{"formula": "cation-codoped polar orthorhombic HfO2 containing La (12.5% of cation sites) and W (6.25% of cation sites)", "case": "fully relaxed, one Hf26La4W2O64 SQS, uniform shift-across (SA) switching path through Pbcm, O passing through the cation planes", "xc": "LDA", "remark": "not checked against measurements", "polarization reversal barrier [meV per formula unit]": 158.4, "relative energy of the reversed state (initial state = 0, dopants not redistributed) [meV per formula unit]": -0.7, "half the switched polarization along c [μC cm⁻²]": 73.8}
{"formula": "polar orthorhombic (Pca21) Hf0.5Zr0.5O2 with Mg on 3.12% of the cation sites and compensating vacancies on 1.56% of the O sites", "case": "(001) film at 0% biaxial strain, one quasi-random Zr16Hf15MgO63 cell, lowest unconstrained path found for polarization reversal in 32 formula units", "xc": "HSE06 on r2SCAN+rVV10 geometries", "remark": "not checked against measurements; the path passes a structure below both polar states", "polarization reversal barrier [meV per formula unit]": 34.4}